First-principles data

| Crystal | Symmetry | System | Functional | Isotropic ¹⁷O hyperfine coupling a [MHz] | Axial ¹⁷O hyperfine coupling b (A∥ = a + 2b) [MHz] | Quadrupole coupling eQVzz/h of ¹⁷O [MHz] | Net spin on the atom (in its Voronoi cell) [electrons] |
|---|---|---|---|---|---|---|---|
| monoclinic HfO2 | P2_1/c | vanadium dopant on a hafnium site, charge 0, spin 1/2, about C1 symmetry, nucleus: O with 1 V at 2.08 Å and 3 Hf at 2.15 to 2.25 Å, 2.08 Å from the atom with the most spin | PBEsol on HSE06 geometries | 2.66 | 1.86 | -1.79 | -0.001 |